{"compound": "cubic carbon", "space_group": "Fd-3m, no. 227", "system": "interstitial Cu atom (Cu_i), uncharged, spin moment 1 μ_B per defect, 1e20 defects per cm³", "method": "r2SCAN + T-matrix and Boltzmann transport", "remark": "this method missed its lab check; leaves out scattering by the defect's spin or reorientation; rough, as its electronic state depends on the k-points; rough, as an atom is too loosely held to be harmonic; the force constants are rough", "lattice thermal conductivity at 300 K (with only the defect's force-constant change, as if it had no mass) [W/(m K)]": 470}
{"compound": "diamond cubic silicon", "system": "interstitial Co atom (Co_i), q = +1, 2 unpaired spins, without phonon-carrier scattering", "method": "r2SCAN + T-matrix and Boltzmann transport", "remark": "this method missed its lab check on dopants that give free carriers; leaves out scattering by the defect's spin or reorientation", "lattice thermal conductivity at 300 K (1e17 defects/cm³) [W/(m K)]": 165, "lattice thermal conductivity at 300 K (1e18 defects/cm³) [W/(m K)]": 162, "lattice thermal conductivity at 300 K (1e19 defects/cm³) [W/(m K)]": 143, "lattice thermal conductivity at 300 K (1e20 defects/cm³) [W/(m K)]": 90.5, "lattice thermal conductivity at 300 K (1e21 defects/cm³) [W/(m K)]": 36.5}
{"compound": "bixbyite indium oxide", "system": "B at the O position (B_O), defect charge +5, off-center B resembling an interstitial next to a vacancy, scattering by free carriers excluded, 1e20 defects per cm³", "method": "r2SCAN + T-matrix and Boltzmann transport", "remark": "this method missed its lab check on dopants that give free carriers", "lattice thermal conductivity at 300 K (with only the defect's mass change) [W/(m K)]": 13.4}
{"compound": "cubic zinc telluride", "space_group": "F-43m, no. 216", "system": "Sb at the Te position (Sb_Te), q = -1, without phonon-carrier scattering", "method": "PBEsol (partly with r2SCAN force constants) + T-matrix and Boltzmann transport", "remark": "the same calculation in r2SCAN missed its lab check on dopants that give free carriers; the defect's scattering is probably a little low; the change in the bonds probably reaches beyond the atoms calculated", "lattice thermal conductivity at 300 K (1e17 defects/cm³) [W/(m K)]": 21.6, "lattice thermal conductivity at 300 K (1e18 defects/cm³) [W/(m K)]": 21.6, "lattice thermal conductivity at 300 K (1e19 defects/cm³) [W/(m K)]": 21.5, "lattice thermal conductivity at 300 K (1e20 defects/cm³) [W/(m K)]": 20.4, "lattice thermal conductivity at 300 K (1e21 defects/cm³) [W/(m K)]": 14.9}